O/Re(0001) after exposure to 100 L of O2 at 350 K by kinetic Monte Carlo on BEEF-vdW (VASP) -> O_ads coverage 0.75 ML
Pb hopping along CH2(for O)-Si⁴⁺-O at a Si(110)/SiO2 interface, model D (around 29: Si-O-Si 158° and 144°) at +4.7% strain by HSE06 -> E_f (relative to the atom in c-Si) 2.26 eV, total-energy change for the migration step -0.667 eV